Simulation summary

Within PBE, a film with its surfaces parallel to the (110) planes of AlNi (about 8 Å thick, with Mn for the outermost Al) is found to have a workfunction of 4.30 eV.
A (110)-oriented surface of Ag2Sr (#74) (8.2 Å film) was studied in PBE+D3(BJ), where its workfunction equals 3.24 eV.
The (110) surface of Mn2CoAu (P4/mmm) (6.3 Å film) was studied in PBE (remark: not the ground state), where its workfunction equals 4.49 eV.
An oxygen-on-nitrogen substitution (O_N) in a sheet of BN (1 in 16) was studied in PBE0+D4, where its workfunction equals 1.41 eV.
A nanosheet of ReS4W was studied in r²SCAN, where its workfunction equals 4.36 eV.
Within PBE, a (001)-oriented surface of Ge2LaTi (#63) (6.2 Å film) is found to have a workfunction of 3.29 eV.
A (111)-oriented surface of L12 Ni3Pt (6.3 Å film) was studied in PW91, where its workfunction equals 4.94 eV.
A (001)-oriented surface of fcc Zr (6.7 Å film) was studied in LDA, where its workfunction equals 4.11 eV. As measured, Zr (P63/mmc) has a work function of 4 eV (polycrystal, preferred literature value).